Calculated properties

Within PBEsol on HSE06 geometries, an O(N)-P(Si) pair in beta-Si3N4 (charge -1, spin 1/2, on the N site with 3 Si at a mean 1.73 Å, about C1 symmetry, nucleus: Si with 4 N at 1.73 to 1.76 Å, 2.99 Å from the atom with the most spin) (remark: this charge is never the stable one) is found to have a ∫(ρ↑ − ρ↓) dV over the atom's Voronoi cell of 0.009 electrons.